Computed values

According to r2SCAN, Pt₂CrAl in #139 has a largest spin moment within a sphere of 3.32 μB.
According to r2SCAN+rVV10, MnP₂S₆ in #5 has a largest spin moment within a sphere of 3.09 μB.
At the r2SCAN+U level, Mn₅SnO₈ in #119 shows a largest spin moment within a sphere of 3.95 μB.
According to r2SCAN+U, TlMnAlF₆ in #74 has a largest spin moment within a sphere of 4.24 μB, a mean spin splitting in the top 1 eV of filled states of 0.004 eV, a mean spin splitting in the bottom 1 eV of empty states of 0.015 eV and a best other order less best altermagnet of 0.0 meV per magnetic atom.
At the r2SCAN+U level, NiPa₂O₆ in #58 shows a largest spin moment within a sphere of 1.69 μB and a best other order less best altermagnet of -0.4 meV per magnetic atom.
At the r2SCAN level, Zr2CoCu in P21/m shows a largest spin moment within a sphere of 0.75 μB.
According to r2SCAN, Fe₃Al₂Si in #194 has a largest spin moment within a sphere of 2.17 μB.
According to r2SCAN, YMnRhSi₂ in #119 has a largest spin moment within a sphere of 3.29 μB.
At the r2SCAN level, URhGe₂ in #71 shows a largest spin moment within a sphere of 2.48 μB.
According to r2SCAN, VFeIrGa in #216 has a largest spin moment within a sphere of 2.42 μB.
At the r2SCAN+U level, NaGeWO5 in C2/c shows a largest spin moment within a sphere of 0.45 μB and a best other order less best altermagnet of -23 meV per magnetic atom.
At the r2SCAN level, Y₂FeGaC in #123 shows a largest spin moment within a sphere of 2.15 μB.
At the r2SCAN level, NaRu(CO₃)₂ in #148 shows a largest spin moment within a sphere of 0.64 μB.
At the r2SCAN level, Zr₂NbGa₂ in #127 shows a largest spin moment within a sphere of 0.67 μB.
According to r2SCAN, CrRu₂ in #12 has a largest spin moment within a sphere of 2.42 μB.
At the r2SCAN level, Mg₂PaPuO₈ in #65 shows a largest spin moment within a sphere of 1.09 μB.